| Crystal | Space group | Case | Theory | Néel point from a fit to magnetic orders with the HSE06 hybrid functional [K] |
|---|---|---|---|---|
| MgVO2 | I41/amd | transition: Néel | HSE06 fit to orders, Monte Carlo | 339 |
| Cr(OH)Cl₂ | Fddd, No. 70 | transition: Néel | HSE06 fit to orders, Monte Carlo | 30 |